r2SCAN+rVV10 gives NiScAs [P-62m] a bulk modulus B of 139 GPa. r2SCAN+rVV10 gives Sr3LaScN4 [P-1] a magnetization M of 0.00 Bohr magnetons per atom.